First-principles data

When Ti4P2IBr (No. 187) (superlattice with a 1 + 1 repeat) is calculated with DFT-LDA, the mean density of states in a window of roughly ±0.4 eV centred on EF is 0.653 states/eV per atom. When Ag4TiS4 (I-42m) is calculated with DFT-LDA (remark: doubtful: it relaxed to a cell whose proportions differ from the given one's by over 8%), the E_f is -0.59 eV per atom. We ran DFT-LDA on In3GaTeSeS2 (P3m1) (2 + 2 superlattice) (remark: doubtful: it includes the strain energy of another functional's geometry) and found that its E_f is -0.50 eV per atom. We ran rev-vdW-DF2 on a sheet of MoTe2 (two layers, parallel, Te over Mo) (remark: doubtful) and found that its ionisation energy is 5.09 eV. When Pd2NiPtGe4 (Pm) (2 + 2 superlattice) is calculated with WC (remark: doubtful: it includes the strain energy of another functional's geometry), the E_f is -0.47 eV per atom. We ran PBE+D3(BJ) on NbWS2Se2 (No. 6) and found that its mean density of states in a window of roughly ±0.4 eV centred on EF is 0.443 states/eV per atom. When a 2D sheet of MoSSe (two stacked monolayers, same orientation, selenium over hollow sites) is calculated with DFT (PBEsol) (remark: doubtful), the ionisation energy is 5.86 eV. When a 2D sheet of MoSTe is calculated with DFT-LDA (remark: doubtful), the ionisation energy is 6.10 eV. When a 2D sheet of MnBi2Te4 is calculated with PBE+rVV10L+U, the magnetization M is 0.71 Bohr magnetons per atom. When PbHgSe2 (No. 156) is calculated with DFT (PBEsol), the me* is 0.12 m0. When Mn2CoNiSi2 (No. 187) (superlattice with a 1 + 1 repeat) is calculated with RPBE, the magnetization M is 0.76 Bohr magnetons per atom. When a 2D sheet of SnS2 is calculated with DFT-LDA, the electron affinity χ is 5.41 eV. When Cd2ZnS2Te (Imm2) is calculated with DFT (PBE), the E_f is -0.56 eV per atom. When BAlSbAs (No. 6) (superlattice with a 3 + 3 repeat) is calculated with DFT-LDA, the mean density of states in a window of roughly ±0.4 eV centred on EF is 0.085 states/eV per atom. We ran r2SCAN meta-GGA on AgCu3Ni2AlSn (No. 25) (superlattice with a 1 + 1 repeat) and found that its average distance from Al to its 12 nearest neighbors is 2.660 angstrom. We ran revPBE+D3(BJ) on fcc Ca and found that its mean density of states in a window of roughly ±0.4 eV centred on EF is 1.154 states/eV per atom.